Simulation summary

We ran r²SCAN on PtPdF6 in P2_1/c, No. 14 and found that its bulk modulus B_0 is 40 GPa. We ran r²SCAN on NiMoB2 in Pnma, No. 62 and found that its bulk modulus B_0 is 277 GPa. When Y2Rh4IrB4 in Fmmm is calculated with r²SCAN, the bulk modulus B_0 is 210 GPa. When Pt2CuF12 in P-1, No. 2 is calculated with r2SCAN+rVV10, the bulk modulus B_0 is 38 GPa. When C14H14CoN8O2 in P2_1/c, No. 14 is calculated with r2SCAN+rVV10, the bulk modulus B_0 is 16 GPa. When Al2ZnTi6 in C2/m, No. 12 is calculated with r²SCAN, the bulk modulus B_0 is 119 GPa. We ran r²SCAN on Mn6La2SrGe6 in I4/mmm, No. 139 and found that its bulk modulus B_0 is 72 GPa. We ran r²SCAN on FeHfBC in P4/nmm, No. 129 and found that its bulk modulus B_0 is 231 GPa. When Ti (α (hcp), P63/mmc) is measured, the bulk modulus is 105.1 GPa. When Ti (titanium) in Ibam, No. 72 is calculated with r²SCAN, the bulk modulus B_0 is 112 GPa. When CoTi3Hf3Te2 in P-62m, No. 189 is calculated with r²SCAN, the bulk modulus B_0 is 131 GPa. We ran r2SCAN+rVV10 on PdNiTe6 in R-3, No. 148 and found that its bulk modulus B_0 is 70 GPa. We ran r²SCAN on Ca2Zn3In in Cm and found that its bulk modulus B_0 is 49 GPa.